DFT results

We ran r²SCAN on BaRhPd2Ga4 (R-3m, rhombohedral) and found that its cell parameter a is 4.263 Å and its c lattice constant is 29.48 Å.